DFT results

LDA predicts that HfSiC2 (Cm) has a volume of 12.1 Å³ per atom.

AM05 predicts that the iron nickel boride FeNi3B2 (Fmm2) (+3% [010] uniaxial strain, lateral dimensions fixed) (remark: not the ground state) has a density of states within about 0.2 eV of the Fermi level of 0.816 states/eV per atom, a spin polarisation near the Fermi level of -30.97 % and a largest spin moment on one atom of 1.934 μB.

PET-MAD-S 1.6+D3(BJ) (machine-learned potential) predicts that InGa3S4 (P3m1) has a shear modulus (Hill average) of 21.65 GPa, a Young's modulus (Hill average) of 54.54 GPa, an elastic constant C11 of 108.4 GPa, an elastic constant C12 of 35.06 GPa, an elastic constant C13 of 12.39 GPa and an elastic constant C33 of 44.51 GPa.

PBE predicts that intermetallic ScY2Zn8In (Pmm2) has a density of states within about 0.4 eV of the Fermi level of 0.578 states/eV per atom.

SevenNet-0 (machine-learned potential) predicts that InGa3AlN5 (Imm2) (remark: without LO-TO splitting) has a top optical phonon of 699 cm⁻¹.

PBE predicts that Si3P4 (P63/m) has a density of 2.268 g/cm³, a mean distance to the nearest neighbour of 2.255 Å, a lattice constant a of 9.780 Å, a lattice constant c of 3.679 Å and a shortest distance from Si to another atom of 2.251 Å.

MACE-MPA-0 (machine-learned potential) predicts that Sc2ZrN2S2 (P-6m2) has a volume of 17.0 Å³ per atom.

GW (G0W0@PBE) gives Al4Se3S (P3m1) (-0.5% biaxial strain in the (0001) plane) a computed smallest direct gap of 3.449 eV.

PBEsol gives the indium gallium telluride InGaTe3 (C2/m) an energy of formation of -0.15 eV per atom.

SevenNet-0 (machine-learned potential) predicts that ordered GaSb0.75P0.25 (P-43m) has a volume of 27.4 Å³ per atom.

r²SCAN predicts that Ga5B2N7 (R3m) has a mean electron mass of 0.26 electron masses.

r²SCAN gives the nickel chromium platinum oxide NiCr2PtO6 (Cmmm) a largest spin moment on one atom of 2.700 μB.

PET-OMat-S (machine-learned potential) predicts that the hafnium vanadium tantalum nitride HfVTaN3 (P3m1) has an energy of formation of -1.25 eV per atom.

PBE gives CaBe3Co (Cmcm) a largest spin moment on one atom of 0.000 μB.

r²SCAN predicts that the hafnium zirconium niobium silicide Hf2ZrNbSi4 (Pmm2) has an energy of formation of -0.46 eV per atom.

PBEsol gives Li2VNbO6 (R-3) (remark: doubtful) a mean electron mass of 0.54 electron masses.

PET-OMat-S (machine-learned potential) predicts that TaNb5N6 (Pmm2) has a bulk modulus of 321 GPa.

PBEsol predicts that an atomically thin sheet of ruthenium nickel chloride RuNiCl6 (biaxial in-plane strain ε = -0.5%) has an electron affinity of 5.84 eV.

PBEsol predicts that the sodium nickel oxide NaNiO2 (Cmcm) (AFM, alternating (110) planes) (remark: doubtful: the average over energy may be far from the value at the Fermi level itself, and can even change the other way) has a density of states within about 0.4 eV of the Fermi level of 0.374 states/eV per atom.

PBE+D3(BJ) predicts that demicheleite-(Br) (BiSBr) (-2% isotropic strain within the (010) plane) has a mean electron mass of 0.38 electron masses.

PBEsol gives intermetallic Co3Fe (Pm-3m) an elastic constant C12 of 186.7 GPa, an elastic constant C44 of 148.7 GPa, a largest spin moment on one atom of 2.484 μB, a Poisson's ratio (Hill average) of 0.308, a longitudinal speed of sound in a polycrystal of 6.202 km/s and a transverse speed of sound in a polycrystal of 3.269 km/s.

LAK gives ordered HgS0.5Se0.5 (R-3m) a computed band gap of 0.00 eV.

rSCAN gives BiGaPSb (Pmm2) (on the lattice of InGaPSb) a density of states within about 0.2 eV of the Fermi level of 0.248 states/eV per atom and a mean Fermi velocity of 6.119 10⁵ m/s.

PBE gives the tungsten carbide WC (P63mc) a density of states within about 0.2 eV of the Fermi level of 0.237 states/eV per atom.

MACE-MPA-0 (machine-learned potential) predicts that MgSiTa2O8 (P2) has a lowest optical phonon at the zone centre (negative if imaginary) of 113.1 cm⁻¹.

LDA predicts that Ge2SbAsTe5 (P3m1) (+1.6% isotropic strain within the (0001) plane) has a computed band gap of 0.18 eV.

PBEsol predicts that an atomically thin sheet of cobalt nickel oxide CoNiO4 (uniaxial ε = +1% along the shortest lattice translation) has a lattice constant a of 2.816 Å, a lattice constant b of 4.814 Å, a mean distance to the nearest neighbour of 1.855 Å, a height between the outermost atoms of 1.848 Å, a shortest distance from Ni to its first shell of neighbours of 1.859 Å and a longest distance from Ni to its first shell of neighbours of 1.865 Å.

HSE06@PBE gives ordered Sn0.5Si0.5C (I-42d) a computed band gap of 2.09 eV.

LDA+SOC gives ordered W0.5Mo0.5N (P3m1) a density of states within about 0.2 eV of the Fermi level of 0.343 states/eV per atom.

PBE gives Li4YSbO6 (C2) a computed band gap of 3.01 eV.

PBE gives the copper aluminum oxide CuAlO2 (R3m) (remark: doubtful: it includes the strain energy of another functional's geometry) an energy of formation of -1.64 eV per atom.

rev-vdW-DF2 gives a sheet of SnGeSe2 an ionization potential of 4.95 eV.